Computed values

At the r2SCAN meta-GGA level, Ca₇Mg₃ (C2/m) shows an elastic stiffness C46 of 0.2 GPa.

According to r²SCAN+U, Ba₁₀CuRu₄O₂₀ (I4/m) has a mean Bader atomic volume of barium of 23.0 Å3, a mean Bader atomic volume of copper of 8.8 Å3, a mean Bader atomic volume of ruthenium of 10.1 Å3 and a mean Bader atomic volume of oxygen of 13.1 Å3.